First-principles data

With r2SCAN meta-GGA, we obtain for rhombohedral Pb2ZrHfO6 (No. 160) (uniaxial [0001] strain of +0.8%) a directionally averaged hole effective mass (harmonic mean) of 0.877 mₑ, a ΔE vs. the undeformed cell of 0.379 meV/atom and a stress along the uniaxial loading direction (positive for tension) of 1.313 GPa. With DFT (PBEsol), we obtain for monoclinic B4P2AsSb (No. 8) a directionally averaged hole effective mass (harmonic mean) of 0.259 mₑ, a VRH shear modulus G of 125.6 GPa, an E_Hill of 290.6 GPa, a Hill-averaged Poisson ratio of 0.157 and an empirical Vickers hardness estimate of 18.97 GPa. Calculations on orthorhombic Li8SiGeO8 (No. 38) (+1.6% strain along the [010] axis, no transverse cell relaxation) with GLLB-SC (remark: doubtful) yield a directionally averaged hole effective mass (harmonic mean) of 3.578 mₑ. Calculations on orthorhombic SnTi2SiO8 (No. 35) with r²SCAN+rVV10 yield a directionally averaged hole effective mass (harmonic mean) of 1.708 mₑ. With DFT (PBEsol), we obtain for cubic Al2SbAs (No. 216) a directionally averaged hole effective mass (harmonic mean) of 0.184 mₑ and a relative energy vs. P-4m2 ordering of 6.870 meV/atom. Calculations on SiSb2O7 (P63/m) with PBEsol+D3 (remark: doubtful) yield a directionally averaged hole effective mass (harmonic mean) of 3.387 mₑ. Calculations on trigonal InGa2BN4 (No. 156) (at 12 GPa) with rev-vdW-DF2 yield a directionally averaged hole effective mass (harmonic mean) of 0.572 mₑ. With PBE+SOC, we obtain for orthorhombic CaMgAsI (No. 25) (remark: doubtful) a directionally averaged hole effective mass (harmonic mean) of 1.982 mₑ. With DFT (PBEsol), we obtain for rhombohedral Sc2YAlO6 (No. 146) (remark: doubtful) a directionally averaged hole effective mass (harmonic mean) of 1.870 mₑ. Calculations on MgSnO2 (P4mm) with r²SCAN+rVV10 yield a directionally averaged hole effective mass (harmonic mean) of 1.596 mₑ. With DFT (PBEsol), we obtain for Mg6ZnSe7 (R-3m) a directionally averaged hole effective mass (harmonic mean) of 0.646 mₑ. With DFT-LDA, we obtain for monoclinic Y2Sc4InN7 (No. 8) (-2.25% strain along the [100] axis, no transverse cell relaxation) a directionally averaged hole effective mass (harmonic mean) of 0.512 mₑ, a ΔE vs. the undeformed cell of 7.806 meV/atom and a stress along the uniaxial loading direction (positive for tension) of -9.350 GPa. Calculations on thortveitite-type scandium disilicate ((001) biaxial strain, ε = +1%) with DFT (PBEsol) (remark: doubtful) yield a directionally averaged hole effective mass (harmonic mean) of 2.012 mₑ. Calculations on AlInGa2O6 (R3) with optB88-vdW (remark: doubtful) yield a directionally averaged hole effective mass (harmonic mean) of 1.637 mₑ. Calculations on orthorhombic SnSiO4 (No. 20) with DFT (PBE) yield a directionally averaged hole effective mass (harmonic mean) of 4.045 mₑ. With DFT (PBE), we obtain for orthorhombic MgZn6O7 (No. 44) ((001) plane strained biaxially by +3%, remaining dimensions unchanged) a directionally averaged hole effective mass (harmonic mean) of 0.483 mₑ, a ΔE vs. the undeformed cell of 16.94 meV/atom and a direction-averaged in-plane stress σip (positive for tension) of 7.103 GPa. Calculations on Li4Cl3Br (C2/m) (-2.4% biaxial strain in the (010) plane) with DFT (PBEsol) (remark: doubtful) yield a directionally averaged hole effective mass (harmonic mean) of 1.129 mₑ. With DFT-LDA, we obtain for trigonal Sn6C5Ge (No. 157) a directionally averaged hole effective mass (harmonic mean) of 0.165 mₑ. With DFT (PBE), we obtain for orthorhombic WO3 (tungsten(VI) oxide) (No. 63) (shear strain of +1.5% between the [001] and [100] directions) (remark: doubtful) a directionally averaged hole effective mass (harmonic mean) of 1.649 mₑ. With DFT (PBEsol), we obtain for orthorhombic HfTi3O8 (No. 21) (uniaxial [100] strain of +2.25%) (remark: doubtful) a directionally averaged hole effective mass (harmonic mean) of 2.220 mₑ. With PBE+D2, we obtain for chalcopyrite cadmium silicon arsenide a directionally averaged hole effective mass (harmonic mean) of 0.075 mₑ. Calculations on rhombohedral AgAsNF (No. 160) with PBE+D3(BJ) yield a directionally averaged hole effective mass (harmonic mean) of 0.923 mₑ. With r2SCAN meta-GGA, we obtain for monoclinic BaPbHf2O6 (No. 8) (remark: doubtful) a directionally averaged hole effective mass (harmonic mean) of 1.621 mₑ. Calculations on BeZnSeTe (P3m1) (-1.5% biaxial strain in the (0001) plane) with RPBE yield a directionally averaged hole effective mass (harmonic mean) of 0.305 mₑ. With r2SCAN meta-GGA, we obtain for trigonal LiCuIBr (No. 156) (remark: doubtful) a directionally averaged hole effective mass (harmonic mean) of 0.705 mₑ. With DFT-LDA, we obtain for hexagonal Y5GaN6 (No. 187) a directionally averaged hole effective mass (harmonic mean) of 0.325 mₑ. Calculations on trigonal Rb4GaNbF12 (No. 164) (in the Rb4GaVF12 lattice) with DFT (PBEsol) (remark: doubtful: the result may have an error that comes from the set-up or the analysis) yield a directionally averaged hole effective mass (harmonic mean) of 6.684 mₑ. Calculations on orthorhombic SnGeSi2O8 (No. 71) with DFT (PBE) yield a directionally averaged hole effective mass (harmonic mean) of 1.374 mₑ. With r²SCAN+D3(BJ), we obtain for Cs2SnPbCl6 (P4/mmm) a directionally averaged hole effective mass (harmonic mean) of 0.133 mₑ. Calculations on orthorhombic Ti3N2O3 (No. 36) with DFT (PBE) yield a directionally averaged hole effective mass (harmonic mean) of 1.802 mₑ. With SCAN, we obtain for SnPbBr4 (P2/m) (+3.6% shear strain between [010] and [001]) a directionally averaged hole effective mass (harmonic mean) of 0.961 mₑ. With PBE+D3, we obtain for tetragonal Li4BaSe2I2 (No. 123) a directionally averaged hole effective mass (harmonic mean) of 0.711 mₑ, a VRH shear modulus G of 10.01 GPa, an E_Hill of 26.30 GPa, an elastic stiffness c11 of 43.74 GPa and an elastic stiffness c12 of 22.04 GPa.